Computed values

[DD-r2SCANH] CaLa2ZrO6 (R-3): calculated band gap = 6.81 eV